First-principles data

formula	symmetry	case	theory	direction-averaged surface stress (tensile positive) [N/m]
(110) Te2SeO7 surface	No. 31	O-terminated, with O and O beneath	r2SCAN+rVV10	0.3
(011) Co2(SeO3)F2 surface	No. 62	O-terminated, with Se beneath	r2SCAN+U	0.9
(0001) Rb2PbCr2O8 surface	No. 166	Rb-terminated, with 3 O beneath	r2SCAN meta-GGA	0.3
(201) BaAuGa surface	No. 198	Au-terminated, with Au and BaGa beneath	r2SCAN meta-GGA	0.0
(0001) Ti2In2N surface	No. 166	In-terminated, with Ti beneath	r2SCAN meta-GGA	2.7
(20-1) Nd2AuP2O surface	No. 12	Nd-terminated, with P beneath	r2SCAN meta-GGA	2.1
(10-10) Na2(NH3)2B12H12 surface	No. 164	H-terminated, with H and NaN beneath	r2SCAN+rVV10	0.0
(110) BaCuO2 surface	No. 63	Ba-terminated, with O beneath	r2SCAN meta-GGA	1.2
(100) BaSc2Bi2S surface	No. 123	terminated by a half-occupied layer of BaScS, with ScBi2 beneath	r2SCAN+rVV10	0.6
(001) ReOF4 surface	No. 15	terminated by F (out of ReF2), with O, F, Re, 2 F, F, F, ReF (out of ReF2), F, O, O, F, ReF2, O, F, F, Re, F, 2 F, 2 F, F, Re, F, F, O, ReF2 and F beneath	r2SCAN+rVV10	0.1
KCeSiS4	P21/m	(011) surface, ending in KS over S	r2SCAN+rVV10	0.2
Ta7Nb2	P-3m1	(10-10) surface, ending in Ta2Nb over 3 Ta	r2SCAN meta-GGA	2.0